First-principles data

formula & symmetry & functional & density [g/cm³] & energy above competing phases [meV/atom] & cohesive energy [eV/atom] & states at Fermi level [per eV per atom] \\
\hline
tetragonal SrRh2Si2 & I4/mmm, tetragonal & r2SCAN & 6.46 & -108 & 5.39 & 0.26 \\